Ca₂NiO₄ (space group I4/mmm), in the ferromagnetic phase / DFT (PBEsol) / net moment 0.06 μB per atom